Computed values

formula & symmetry & theory & calculated energy gap [eV] \\
\hline
rhombohedral TlAg$_{6}$F$_{12}$ & #148 & DFT-HSE06 & 0.34 \\
rhombohedral In$_{2}$GaVO$_{6}$ & #146 & DFT-HSE06 & 2.27 \\
monoclinic CuAmBr$_{6}$ & #12 & r2SCAN+rVV10 & 0.00 \\
triclinic SrMoF$_{6}$ & #2 & DFT-HSE06 & 2.40 \\
tetragonal Yb$_{2}$IrIn$_{8}$ & #123 & DFT-r2SCAN & 0.00 \\
cubic Cs$_{3}$Re$_{3}$S$_{4}$I$_{4}$ & #225 & DFT-HSE06 & 3.28 \\
orthorhombic BaCaPb & #62 & DFT-r2SCAN & 0.51 \\
trigonal Ba$_{3}$Fe$_{2}$HfO$_{8}$ & #164 & DFT-HSE06 & 4.17 \\
monoclinic PtAu$_{2}$F$_{6}$ & #14 & DFT-HSE06 & 1.61 \\
trigonal IrSe$_{2}$F & #156 & DFT-HSE06 & 1.93 \\
orthorhombic Rb$_{2}$CuMnS$_{4}$ & #70 & DFT-HSE06 & 0.62 \\
monoclinic Sr(N$_{3}$)Cl & #11 & DFT-HSE06 & 5.59 \\
orthorhombic Sr$_{3}$GeCl$_{2}$ & #71 & DFT-HSE06 & 0.40 \\
Sr2Ag4Ga3Ge & P-4m2 & DFT-r2SCAN & 0.00 \\
cubic Cs$_{2}$NaCmF$_{6}$ & #225 & DFT-HSE06 & 6.49 \\
monoclinic CuAu & #12 & DFT-HSE06 & 0.00 \\
Sr2CrSbO6 & P21/c & r2SCAN+U & 2.10 \\
La2CrTaN5 & P21 & DFT-HSE06 & 1.11 \\
tetragonal La$_{8}$Zn & #139 & DFT-r2SCAN & 0.00 \\
monoclinic Ag(NH$_{3}$)Br & #11 & DFT-HSE06 & 3.57 \\
tetragonal La$_{3}$AgAl$_{2}$ & #123 & DFT-r2SCAN & 0.00 \\
monoclinic CrNi$_{3}$Cu & #15 & DFT-r2SCAN & 0.00 \\
triclinic Ag$_{2}$AuNpCl$_{8}$ & #2 & r2SCAN+rVV10 & 0.67 \\
CrPd2 & Immm & DFT-r2SCAN & 0.00 \\
monoclinic KCeNbO$_{5}$ & #15 & DFT-HSE06 & 3.99 \\
monoclinic V$_{3}$O$_{4}$F$_{2}$ & #4 & DFT-HSE06 & 1.44 \\
rhombohedral MgInGaO$_{4}$ & #160 & DFT-HSE06 & 3.75 \\
orthorhombic Ra$_{2}$ThS$_{4}$ & #55 & DFT-HSE06 & 3.47 \\
tetragonal Y$_{4}$Co$_{3}$In$_{16}$ & #123 & DFT-r2SCAN & 0.00 \\
Ni5Pd5Pt2 & C2/m & DFT-HSE06 & 0.00 \\
RbTlOsCl6 & C2 & r2SCAN+rVV10 & 0.46 \\
monoclinic ordered Hg$_{0.5}$Zn$_{0.5}$Se & #8 & DFT-HSE06 & 0.90 \\